interstitial O near the orthorhombic HfO2(100)/amorphous SiO2 interface, host a-SiO2, depth from interface 1: 1.2 Å, bonded neighbors: 2 O at q = +2, 1 Hf and 1 Si at q = -2
functional: hybrid DFT (HSE06)
remark: one site in one model
net spin moment of the cell at charge -1: 1 μB
shortest bond length of the O atom, to Si, charge state -1: 1.647 Å
net atomic charge on the O atom from IAO population analysis, charge state -1: -0.50 e
maximum Hirshfeld spin moment on a single atom (O), charge state -1: 0.86 μB

one H guest atom on free-standing monolayer 1H-WS2 with a top-and-bottom pair of V_S (closest possible), where it comes down on the surface
functional: rev-vdW-DF2 on r2SCAN+rVV10 geometries
magnetic moment from the integrated net spin density: 1 μB

an Al vacancy near the interface of pseudomorphic Al0.25Ga0.75N on GaN(0001), 1.0 Å into the Al0.25Ga0.75N from interface 2, the N face, (000-1), of GaN against Al0.25Ga0.75N, at a site bonded to 4 N
functional: hybrid DFT (HSE06)
remark: one site in one model
net spin moment of the cell at charge -3: 0.00 μB
shortest N–N internuclear distance across the vacancy with defect charge q = -3: 3.54 Å

interstitial O near the interface of ZrO2/SiO2 on Si(001), 6.5 Å into the Si from interface 1, the upper (001) face of Si against SiO2, bonded to 2 Si at charge 0
functional: hybrid DFT (HSE06)
remark: one site in one model
net spin moment of the cell at charge 0: 0.00 μB
shortest bond length of the O atom, to Si, charge state 0: 1.611 Å
net atomic charge on the O atom from IAO population analysis, charge state 0: -0.92 e

Ge dangling bond (backed by two Si and one Ge) with added OH near the interface of SiO2 on relaxed Si0.5Ge0.5(001), at a depth of 1.4 Å in the Si0.5Ge0.5 from interface 1
functional: hybrid DFT (HSE06)
remark: one site in one model; its depth differs with its charge
net spin moment of the cell at charge 0: 0.00 μB

V_O near the interface of orthorhombic Hf0.5Zr0.5O2 with its (100) face on amorphous Al2O3, layer: amorphous Al2O3, distance from interface 1: 3.4 Å, bonded atoms: 3 Al
functional: hybrid DFT (HSE06)
remark: one site in one model
net spin moment of the cell at charge +1: 1 μB
shortest Al–Al internuclear distance across the vacancy with defect charge q = +1: 2.94 Å
maximum Hirshfeld spin moment on a single atom (Al), charge state +1: 0.34 μB

nitrogen vacancy near the SiO2/GaN(1-100) interface, distance from interface 1 into GaN = 6.2 Å, 4 bonds to Ga
functional: hybrid DFT (HSE06)
remark: one site in one model
net spin moment of the cell at charge 0: 1 μB
shortest Ga–Ga internuclear distance across the vacancy with defect charge q = 0: 2.94 Å
maximum Hirshfeld spin moment on a single atom (Ga), charge state 0: 0.20 μB

near-interface V_O–H complex for Al-doped HfO2/SiO2 on Si(001), 0.5 Å into the amorphous SiO2 from interface 2, the first interface of SiO2 with HfO2
functional: hybrid DFT (HSE06)
remark: one site in one model; the passivant doesn't stay bonded at the defect
net spin moment of the cell at charge -1: 0.00 μB
shortest bond length of the H atom, to Al, charge state -1: 1.804 Å
net atomic charge on the H atom from IAO population analysis, charge state -1: -0.30 e

Si vacancy near the SiO2/4H-SiC(1-100) interface, in 4H-SiC, 3.7 Å from interface 1, site coordinated by 4 C
functional: hybrid DFT (HSE06)
remark: one site in one model
net spin moment of the cell at charge -4: 0.00 μB
shortest C–C internuclear distance across the vacancy with defect charge q = -4: 3.38 Å

P_Se + P_Se defect pair, side by side in one Se plane, in free-standing 1L 2H-WSe2
functional: hybrid DFT (HSE06)
remark: such sites, shapes and spins missed their lab check
total spin magnetization for charge state +1: 1 μB
total spin magnetization for charge state -1: 1 μB
total spin magnetization for charge state -2: 0.0 μB

Si vacancy defect near the (001) Si/Si2N2O interface, Δz = 3.5 Å into Si from interface 1, site with coordination 4 (all Si)
functional: hybrid DFT (HSE06)
remark: one site in one model; a broken-symmetry spin state
net spin moment of the cell at charge +1: 1 μB
shortest Si–Si internuclear distance across the vacancy with defect charge q = +1: 4.12 Å
maximum Hirshfeld spin moment on a single atom (Si), charge state +1: 0.51 μB

oxygen vacancy near the Al2O3/In0.5Ga0.5As(110) interface, 0.8 Å into the amorphous Al2O3 from interface 2, the lower (110) face of In0.5Ga0.5As against Al2O3, at a site bonded to 2 Al + 1 Ga
functional: hybrid DFT (HSE06)
remark: one site in one model
net spin moment of the cell at charge -1: 1 μB
shortest Al-Ga internuclear distance across the vacancy with the defect in charge state -1: 2.55 Å
maximum Hirshfeld spin moment on a single atom (Al), charge state -1: 0.33 μB